Computed values

rev-vdW-DF2 gives CFO(ads) on O-precovered Ru(0001) with an O areal density of 9.8 × 10^14 cm⁻² (1.02 nm² cell) a nearest surface Ru distance from adsorbate O of 2.10 Å, a nearest surface Ru distance from adsorbate C of 2.12 Å, an internal O-C bond length of the adsorbate of 1.27 Å and an internal C-F bond length of the adsorbate of 1.34 Å.